Computed values

Au1 Mo1 Zr2 [P4/mmm, no. 123] by PBEsol => density of electronic states g(E) within roughly 0.2 eV on either side of the Fermi level 0.788 states/eV per atom, mean magnitude of the group velocity on the Fermi surface 3.974 10⁵ m/s, shear modulus (VRH average) 40.19 GPa, Hill Young's modulus EH 111.0 GPa, single-crystal elastic constant C11 231.6 GPa, single-crystal elastic constant C12 131.4 GPa
C1 Ga2 N1 Zr4 [P-3m1, no. 164] by HSE12s => computed band gap 0.0 eV
Bi1 In4 P2 Sb1 [P-4m2, no. 115] by PET-OMAD-S (machine-learned potential) => shear modulus (VRH average) 19.61 GPa, Hill Young's modulus EH 51.80 GPa, single-crystal elastic constant C11 79.35 GPa, single-crystal elastic constant C12 25.15 GPa, single-crystal elastic constant C13 39.71 GPa, single-crystal elastic constant C33 65.16 GPa
Ga3NAs2 [P3m1] by mBEEF => mean atomic volume 19 Å³ per atom
HfPtO4 [I41md] by mBJ => computed band gap 2.1 eV
TlAsSe2 [R3m], on the lattice of TlAsTe2 by PBEsol => computed band gap 0.4 eV
Cu2HgGeS3Se [Cm] by r2SCAN => lattice parameter a 7.895 Å, length of lattice vector b 7.879 Å, unit-cell parameter c 6.594 Å, D_calc 5.775 g/cc, avg. NN distance rNN 2.320 Å, angle between the a and c axes of the conventional cell 126.2 °
Bi2 Mg2 Sr1 [P-3m1, no. 164] by PBEsol => single-crystal elastic constant C33 60.94 GPa, single-crystal elastic constant C44 25.90 GPa, Poisson's ratio (Voigt–Reuss–Hill average) 0.234, longitudinal acoustic velocity (polycrystalline average) 3.405 km s⁻¹, vt (polycrystal) 2.007 km s⁻¹, ΘD (elastic) 210.0 K